{"formula": "CTeTi3", "sg": "Cmcm", "xc": "r²SCAN", "width of hyperbolic range [eV]": 0.00, "mean interband ε2 from 800 to 2500 nm": 40}
{"formula": "Mg5Ni", "sg": "C2/m", "xc": "r²SCAN", "width of hyperbolic range [eV]": 0.00, "mean interband ε2 from 800 to 2500 nm": 45}
{"formula": "Mg8Pd2Rh", "sg": "Immm", "xc": "r²SCAN", "width of hyperbolic range [eV]": 0.00, "mean interband ε2 from 800 to 2500 nm": 33}
{"formula": "AuN3Zr4", "sg": "P6_3/mmc", "xc": "r²SCAN", "width of hyperbolic range [eV]": 0.00, "mean interband ε2 from 800 to 2500 nm": 53}
{"formula": "Ca2Ag4Ga5", "sg": "Immm", "xc": "r²SCAN", "width of hyperbolic range [eV]": 0.00, "mean interband ε2 from 800 to 2500 nm": 48}
{"formula": "BaPtAuBiSb", "sg": "P21/m", "xc": "r²SCAN+rVV10", "width of hyperbolic range [eV]": 0.00, "mean interband ε2 from 800 to 2500 nm": 30}
{"formula": "bismuth antimonide (BiSb)", "sg": "Pmma", "xc": "r²SCAN+rVV10", "width of hyperbolic range [eV]": 0.29, "mean interband ε2 from 800 to 2500 nm": 70}
{"formula": "AlGa5Mg2", "sg": "Pbam", "xc": "r²SCAN", "width of hyperbolic range [eV]": 0.00, "mean interband ε2 from 800 to 2500 nm": 85}
{"formula": "Ca2RhIr3Sn4", "sg": "P-4m2", "xc": "r²SCAN", "width of hyperbolic range [eV]": 0.00, "mean interband ε2 from 800 to 2500 nm": 43}
{"formula": "RhTa3W2", "sg": "P4/mmm", "xc": "r²SCAN", "width of hyperbolic range [eV]": 0.00, "mean interband ε2 from 800 to 2500 nm": 52}
{"formula": "Al7La3Pd2", "sg": "R-3m", "xc": "r²SCAN", "width of hyperbolic range [eV]": 0.00, "mean interband ε2 from 800 to 2500 nm": 36}
{"formula": "In2Mg6Ni", "sg": "P-62m", "xc": "r²SCAN", "width of hyperbolic range [eV]": 0.00, "mean interband ε2 from 800 to 2500 nm": 55}
{"formula": "GaMg14Sn", "sg": "P4/mmm", "xc": "r²SCAN", "width of hyperbolic range [eV]": 0.00, "mean interband ε2 from 800 to 2500 nm": 61}
{"formula": "BaK8Se6", "sg": "I-42m", "xc": "r²SCAN+rVV10", "width of hyperbolic range [eV]": 1.59, "mean interband ε2 from 800 to 2500 nm": 0.19}
{"formula": "AuGaNi", "sg": "Cmcm", "xc": "r²SCAN", "width of hyperbolic range [eV]": 0.00, "mean interband ε2 from 800 to 2500 nm": 37}
{"formula": "Ba2PtRh", "sg": "R3m", "xc": "r²SCAN+rVV10", "width of hyperbolic range [eV]": 0.00, "mean interband ε2 from 800 to 2500 nm": 14}
{"formula": "Ca8IrGa2", "sg": "C2/m", "xc": "r²SCAN", "width of hyperbolic range [eV]": 0.00, "mean interband ε2 from 800 to 2500 nm": 26}
{"formula": "SnTi6Zn", "sg": "P-6m2", "xc": "r²SCAN", "width of hyperbolic range [eV]": 0.00, "mean interband ε2 from 800 to 2500 nm": 49}
{"formula": "LaSc3Al8", "sg": "P3m1", "xc": "r²SCAN", "width of hyperbolic range [eV]": 0.00, "mean interband ε2 from 800 to 2500 nm": 41}
{"formula": "Lu2NiSn6", "sg": "Cmmm", "xc": "r²SCAN", "width of hyperbolic range [eV]": 0.00, "mean interband ε2 from 800 to 2500 nm": 41}
{"formula": "ScIr2Ga2", "sg": "P4/mbm", "xc": "r²SCAN", "width of hyperbolic range [eV]": 0.00, "mean interband ε2 from 800 to 2500 nm": 31}
{"formula": "LaZn2Si2", "sg": "P4/mmm", "xc": "r²SCAN", "width of hyperbolic range [eV]": 0.00, "mean interband ε2 from 800 to 2500 nm": 30}
{"formula": "CuPd2Si4", "sg": "R-3m", "xc": "r²SCAN", "width of hyperbolic range [eV]": 0.00, "mean interband ε2 from 800 to 2500 nm": 34}
{"formula": "Ba3Au2Al7", "sg": "R-3m", "xc": "r²SCAN", "width of hyperbolic range [eV]": 0.00, "mean interband ε2 from 800 to 2500 nm": 40}
{"formula": "MoRu3V12", "sg": "P4/mmm", "xc": "r²SCAN", "width of hyperbolic range [eV]": 0.00, "mean interband ε2 from 800 to 2500 nm": 51}
{"formula": "MgCu2Zn", "sg": "P4/mmm", "xc": "r²SCAN", "width of hyperbolic range [eV]": 0.00, "mean interband ε2 from 800 to 2500 nm": 10}
{"formula": "Mg8PdRh2", "sg": "C2/m", "xc": "r²SCAN", "width of hyperbolic range [eV]": 0.00, "mean interband ε2 from 800 to 2500 nm": 37}
{"formula": "La3U2Tc4", "sg": "C2/m", "xc": "r²SCAN", "width of hyperbolic range [eV]": 0.00, "mean interband ε2 from 800 to 2500 nm": 53}
{"formula": "Mo5PtTa6", "sg": "Immm", "xc": "r²SCAN", "width of hyperbolic range [eV]": 0.00, "mean interband ε2 from 800 to 2500 nm": 51}
{"formula": "AlAu2Ba2", "sg": "C2/m", "xc": "r²SCAN", "width of hyperbolic range [eV]": 0.00, "mean interband ε2 from 800 to 2500 nm": 32}
{"formula": "LaRh4Zn8", "sg": "I4/mmm", "xc": "r²SCAN", "width of hyperbolic range [eV]": 0.00, "mean interband ε2 from 800 to 2500 nm": 44}
{"formula": "MoNb6W", "sg": "Amm2", "xc": "r²SCAN", "width of hyperbolic range [eV]": 0.00, "mean interband ε2 from 800 to 2500 nm": 24}